Task: estimate the r²SCAN+rVV10 result for a free-standing (010) film of 6 cation layers cut from monoclinic (P21/c) HfO2 (with 2 NH3 taken up on each face per 26 Å² cell) (remark: not checked against measurements).
Answer: average Bader charge on the cations of cation plane 1, counting inwards from the surface (mean of the two sides) 2.61 e, average Bader charge on the cations of cation plane 2, counting inwards from the surface (mean of the two sides) 2.65 e and average Bader charge on the cations of cation plane 3, counting inwards from the surface (mean of the two sides) 2.65 e

Q: What does r²SCAN+rVV10 give for a freestanding ZrO₂ membrane with (101) faces and 8 cation layers, derived from the polar oIII polymorph (Pca2_1) (c-axis polarization, 1×2 surface periodicity, positive face gaining and negative face losing 1 O²⁻ per 74 Å²) (remark: not checked against measurements)?
A: The mean cation Bader charge Q_B in cation layer 1 from the positively polarised surface is 2.57 e, the mean cation Bader charge Q_B in cation layer 2 from the positively polarised surface is 2.66 e, the mean cation Bader charge Q_B in cation layer 3 from the positively polarised surface is 2.68 e, the mean cation Bader charge Q_B in cation layer 4 from the positively polarised surface is 2.68 e, the mean cation Bader charge Q_B in cation layer 5 from the positively polarised surface is 2.68 e and the mean cation Bader charge Q_B in cation layer 6 from the positively polarised surface is 2.68 e.

Q: What does r²SCAN+rVV10 give for a free-standing (101) film of 8 cation layers cut from polar orthorhombic (Pca21) Hf0.5Zr0.5O2 (polar axis c, Hf and Zr in alternate planes, with 1 × (F⁻ added on the positive face and H⁺ added on the negative face) per 37 Å² cell) (remark: not checked against measurements)?
A: The mean cation Bader charge Q_B in cation layer 1 from the positively polarised surface is 2.62 e, the mean cation Bader charge Q_B in cation layer 2 from the positively polarised surface is 2.66 e, the mean cation Bader charge Q_B in cation layer 3 from the positively polarised surface is 2.67 e, the mean cation Bader charge Q_B in cation layer 4 from the positively polarised surface is 2.67 e, the mean cation Bader charge Q_B in cation layer 5 from the positively polarised surface is 2.67 e and the mean cation Bader charge Q_B in cation layer 6 from the positively polarised surface is 2.67 e.